Calculated properties

Task: estimate the HSE result for substitutional S on the P site in GaAl3P4 (gallium aluminum phosphide) (P-43m) (alloy with ordered site occupancies) (remark: a further charge may be stable; this method missed its lab check).
Answer: highest stable charge 1 e and lowest stable charge 0.00 e

Q: What does a mean-field microkinetic model on rev-vdW-DF2 (worse than guessing on published processes) give for thermal ALD of NiSi on Ni/Si-terminated NiSi(010) (axes b < a < c) from Ni(EtCp)2, then SiH2Cl2 (doses: 10 Pa for 2 s then 100 Pa for 10 s, with 5 s purges) (remark: this model missed its lab check; growth from the precursor alone may be false; the model has no sink for the precursor's carbon, so any that stays limits growth; some by-products' volatility is assumed; no growth of NiSi; that may be false, as this functional puts deposition too far uphill)?
A: The net Ni growth per cycle (100 °C) is 0.011 atoms/nm² and the net Si growth per cycle (100 °C) is 0.011 atoms/nm².

Task: estimate the ωB97X-D3(BJ) result for the gas-phase protolysis Ta(OH)I4 + H2O → Ta(OH)2I3 + HI.
Answer: Ta-I distance (reacting bond in the first reactant) 2.66 Å, Ta-I Mayer bond order (reacting bond in the first reactant) 1.11, Hirshfeld charge on the Ta in the first reactant 0.45 e, H-O distance (reacting bond in the second reactant) 0.96 Å and H-O Mayer bond order (reacting bond in the second reactant) 1.00

Task: estimate the ωB97M-V/SMD//B3LYP-D4 result for the aqueous cleavage of the Ge-O bond of Ge(OGeH3)(OH)2-OGeH3 (a cluster model of GeO2) by HF2⁻ (3 further explicit waters, etchant at 1 mol/L, associative path) (remark: this method missed its lab check).
Answer: Gibbs energy barrier at 25 °C (largest rise from the reactants or any minimum reached first) 29.9 kJ/mol, log10 of the Eyring rate per bond in s⁻¹ (25 °C, 1 mol/L of etchant) 7.6 and log10 of the second-order Eyring rate constant per bond in L mol⁻¹ s⁻¹ (25 °C, dilute limit) 7.6

Q: What does r²SCAN ΔSCF on r²SCAN+rVV10 geometries give for a C atom (in C9H21O3Ti; bonded to H, O and 2 C; one of 3 alike) of the adsorbed product of the step O-H* + Ti(OiPr)4 → O-Ti(OiPr)3* + iPrOH on hydroxylated m-HfO2(001) at a bridging OH coverage of 7.6 nm⁻² (adsorbate coverage of 0.95 per nm²) (remark: not checked against measurements; the product may have lower forms)?
A: The core-level C 1s binding-energy shift (relative to C bonded to H, O and 2 C in gaseous Ti(OiPr)4) is -0.32 eV, the initial-state part of the C 1s shift (relative to C bonded to H, O and 2 C in gaseous Ti(OiPr)4) is 0.61 eV and the final-state (screening) part of the C 1s shift (relative to C bonded to H, O and 2 C in gaseous Ti(OiPr)4) is -0.93 eV.

Q: What does DD-r²SCAN give for Zn on Si's site next to interstitial Cr in diamond cubic Si (Fd-3m) (net spin 3 μB at charge +1 and 4 μB at charge 0) (remark: such values missed their lab check)?
A: The vertical emission energy if radiative (electron capture at charge +1) is 0.64 eV, the vertical photoionization energy (electron release from charge 0) is 0.82 eV, the vertical emission energy if radiative (hole capture at charge 0) is 0.33 eV and the vertical photoionization energy (hole release from charge +1) is 0.51 eV.

Q: What does r²SCAN molecular dynamics give for the recoil ejection of Cl from the surface of α-Al2O3(0001) (initially bare) modified by replacing O with 2 Cl, 2.9 nm⁻² (Cl sitting 0.24 Å below the top atom, 2-fold coordinated to substrate Al, kicked straight out along the normal, lateral cell area 1.37 nm², 0 K) (remark: not checked against measurements; the fragment may still share charge with the slab where its flight was stopped)?
A: The outward kinetic energy left to the Cl once it has escaped (estimated after a recoil of 7.816 eV) is 0.22 eV.

Q: What does PBE0-D3(BJ)//ωB97X-D3(BJ) give for gas-phase silyl group transfer between Ti(CH3)Cl3 and SiH2Cl2 producing Ti(SiHCl2)(CH3)Cl2 and HCl (remark: not checked against measurements)?
A: The reaction enthalpy at 298 K is 172.4 kJ/mol.

Task: estimate the r²SCAN result for P dopant on the Si sublattice at the C-core Lomer dislocation (pure edge) in SiC (F-43m) (Burgers vector 1/2⟨110⟩, line along ⟨110⟩, glide plane (001), core structure: 5/7 ring, one defect per 12.3 Å of line) (remark: the crystal between the cell's cores is strongly sheared).
Answer: distance from P to its nearest atom (in the bulk, charge +1) 1.82 Å and Löwdin charge of P (in the bulk, charge +1) 1.29 e

Q: What does ωB97M-V//ωB97X-D3(BJ) give for the gas-phase ion-pair formation e⁻ + SbCl2(OtBu) → SbCl(OtBu)⁺ + Cl⁻ + e⁻ (remark: not checked against measurements)?
A: The thermochemical threshold energy at 0 K is 7.30 eV.

Q: What does r²SCAN with HSE06 band edges give for Fe on Ga's site in Ga3AlP4 (P-43m) (an ordered alloy) (remark: a further charge may be stable; a charge may not be stable; this method missed its lab check)?
A: The lowest stable charge is -2 e.

Task: estimate the ωB97M-V/C-PCM//B3LYP-D4 result for the aqueous cleavage of the Si-Si bond of SiH(OSiH3)(SiH3)-SiH3 (a cluster model of silicon's native oxide) by OH⁻ with N(CH3)4⁺ (3 additional explicit water molecules, 1 M preassociated etchant, associative pathway) (remark: this method missed its lab check; in ωB97M-V/SMD it lies below a neighboring minimum, so is no barrier from that side).
Answer: Gibbs energy of the first transition state relative to the separated reactants (Si-O forms and H transfer, 25 °C) 19.3 kJ/mol and Gibbs energy of the third transition state relative to the separated reactants (H transfer, 25 °C) -17.5 kJ/mol

Q: What does r²SCAN with a full core hole give for an O atom (neighbours Ga at 1.91 Å (which has 4 O), Ga at 1.93 Å (5 O), Ga at 1.99 Å (5 O)) in amorphous gallium zinc oxide with an atomic Ga:Zn ratio of 5:1 (melt-quench model no. 2, without defects, 1 eV smearing, energy calibration from the experimental ZnO peak position) (remark: not checked against measurements; a learned potential made the glass)?
A: The peak cross-section of the O K-edge absorption (1st of 3 peaks) is 1.30 Mb, the peak cross-section of the O K-edge absorption (2nd of 3 peaks) is 0.57 Mb and the peak cross-section of the O K-edge absorption (3rd of 3 peaks) is 0.85 Mb.

Task: estimate the DD-r²SCAN result for Ru on Ti's site in tetragonal SrTiO3 (I4/mcm) (net spin 1 μB at charge -1 and 0 μB at charge -2) (remark: the carrier changes its orbital on the way; depends on the cell's size; may include a distortion of the host itself; such barriers missed their lab check, and real ones can be far lower).
Answer: classical capture barrier from the configuration-coordinate curves (electron capture at charge -1) 0.01 eV, Marcus capture barrier (electron capture at charge -1) 0.01 eV and Marcus capture barrier (hole capture at charge -2) 2.19 eV

Task: estimate the HISS result for an Al–Sn defect pair (Al(Si)–Sn(Si)) in alpha-quartz SiO2 (total spin moment of 0 μB in the -1 charge state and 1 μB in the -2 charge state) (remark: the same atoms are lower as another defect; the pair isn't bound at some charges; such values missed their lab check).
Answer: emission width at 0 K (hole capture at charge -2) 0.66 eV

Task: estimate the optB86b-vdW on r²SCAN geometries result for Mo impurity in IrSi (iridium silicide) (Pnma) (chemical-potential range limited by precipitation of the pure elements or by vacancies forming spontaneously, without other compounds as competing phases) (remark: not checked against measurements).
Answer: equilibrium activation energy of diffusion as an interstitial, from its most stable site (Ir-rich) 3.34 eV and equilibrium activation energy of diffusion as an interstitial, from its most stable site (Si-rich) 4.37 eV